Computed values

a shorted capacitor of polar (Pca21) Hf0.5Zr0.5O2 (001) between Mo(110) electrodes, 8 cation planes thick, ordered alloy, bcc Mo strained to fit the film, abrupt single-domain model, polarization counted from cubic fluorite, with 1/2 O removed and 1/2 N added for each outermost cation at its top interface, polarized toward the top interface
functional: RPBE on r2SCAN+rVV10 geometries
remark: not checked against measurements; includes any change in the interface's reconstruction
energy change from the stoichiometric interface (relative to O2 and N2 at 0 K, uncorrected): 2.03 eV per O replaced

ferroelectric Pca2_1 Hf0.5Zr0.5O2(111) film sandwiched between Ru(0001) electrodes under short-circuit conditions, 6 cation planes thick, ordered alloy, hcp Ru strained to fit the film, abrupt single-domain model, polarization counted from cubic fluorite, with 1/2 O removed and 1/2 N added for each outermost cation at its top interface, polarized away from the top interface
functional: LDA on r2SCAN+rVV10 geometries
remark: not checked against measurements; includes any change in the interface's reconstruction
energy change from the stoichiometric interface (relative to O2 and N2 at 0 K, uncorrected): 2.19 eV per O replaced